Calculated properties

1. hexagonal BN, boron antisite on the nitrogen site adjacent to a boron antisite on the nitrogen site (B_N–B_N), at the measured lattice, charge +1, spin 1/2, about Cs symmetry, nucleus: B with 3 N at 1.40 to 1.43 Å, 3.83 Å from the atom with the most spin: hybrid DFT (HSE06) (remark: in a test radical the isotropic part was over 25% off the all-electron value) ¹¹B Fermi contact term A_iso -3.66 MHz, ¹¹B anisotropic hyperfine constant b (A∥ = a + 2b) 0.63 MHz